DFT results

Q: What does CHGNet 0.3.0 (machine-learned potential) give for LiFeHf2O6 (Amm2) (remark: not the ground state)?
A: The lowest optical phonon frequency at Γ (imaginary shown as negative) is -201.3 1/cm.

Q: What does GW (G0W0 from PBE) give for rhombohedral scandium gallium aluminum oxide ScGaAl2O6 (R3) ((0001) in-plane biaxial strain of +4.5%)?
A: The calculated energy gap is 5.05 eV.

Task: estimate the r2SCAN result for orthorhombic ordered Zr0.5Ti0.5Si (Pmmm) (under 12 GPa).
Answer: cell volume per atom 14.9 Å^3/atom

Task: estimate the MACE-MPA-0 (machine-learned potential) result for rhombohedral manganese zinc selenide MnZnSe2 (R3m) (remark: not the ground state).
Answer: enthalpy of formation -0.57 eV atom⁻¹

Q: What does PBE give for tetragonal ordered Zr0.75Hf0.25O2 (P4/mmm)?
A: The calculated E_g^dir is 3.391 eV.

Q: What does PBEsol give for tetragonal tin lead selenide SnPb4Se5 (I-4m2)?
A: The cell volume per atom is 31.0 Å^3/atom.

Q: What does PBE give for orthorhombic barium hafnium tin oxide Ba3Hf2SnO9 (Cmmm) (under 10 GPa)?
A: The calculated E_g^dir is 4.418 eV.

Task: estimate the rVV10 result for orthorhombic Mn2CoNi intermetallic (Pmmm) (under 8 GPa).
Answer: total magnetic moment per atom 0.04 μ_B/atom

Q: What does PBE give for monoclinic Zn2SnGeN4 (Pc) (under 7.5 GPa)?
A: The distance from germanium to the furthest atom in its first coordination sphere is 1.873 Å and the relative change in volume ΔV/V_0 is -4.522 %.

Task: estimate the HSE06@PBE result for cubic magnesium cadmium gallium oxide MgCdGa4O8 (F-43m) (+2% equibiaxial strain in (001), other strain components zero).
Answer: calculated E_g^dir 3.338 eV

Q: What does PET-OMat-S (machine-learned potential) give for orthorhombic ZrTiCr2Fe2 intermetallic (Amm2) ((010) in-plane biaxial strain of -3%)?
A: The cell volume per atom is 13.3 Å^3/atom.

When HgTe (F-43m) is measured, the formation enthalpy is -7.6 kcal/mol (298 K).
Q: What does PBE+D3 give for HgTe (P63/mmc)?
A: The enthalpy of formation is 0.04 eV atom⁻¹.

In experiments on unstrained Si3N4 (amorphous), the band gap is 5.0 eV (stoichiometric).
Task: estimate the HSE06@PBE result for Si3N4 (Fd-3m) (on the lattice of Ge3N4).
Answer: calculated energy gap 3.94 eV

Q: What does SevenNet-0+D3(BJ) (machine-learned potential) give for Ge2SiN4 (Imma) (-1% biaxial strain in the (001) plane)?
A: The energy relative to the unstrained structure is 2.113 meV per atom and the direction-averaged in-plane stress σ_ip (positive for tension) is -3.647 GPa.

Task: estimate the PBE result for orthorhombic ordered Si0.125Ge0.875 (Pmm2) ((001) in-plane biaxial strain of +0.5%).
Answer: a 4.059 Å, b-axis length 13.37 Å, cell length c 6.973 Å, crystal density 4.707 g/cm³, average nearest-neighbor distance 2.468 Å and shortest Si–neighbor distance in the first coordination shell 2.409 Å

Task: estimate the PBE result for HfGe2SiO8 (Cmmm).
Answer: electron band mass 0.33 m₀